## LiMg2Bi [Fm-3m, No. 225]
r2SCAN results
enthalpy of formation: -0.10 eV atom⁻¹